DFT-r2SCAN run on La6CO2N2 (space group C2/m, #12) finished: average QTAIM atomic volume of La = 23.3 Å3, average QTAIM atomic volume of C = 18.8 Å3, average QTAIM atomic volume of O = 14.5 Å3, average QTAIM atomic volume of N = 16.1 Å3
DFT-r2SCAN run on CaMg4Zn2 (space group R-3m) finished: average QTAIM atomic volume of Ca = 16.1 Å3, average QTAIM atomic volume of Mg = 10.6 Å3, average QTAIM atomic volume of Zn = 48.9 Å3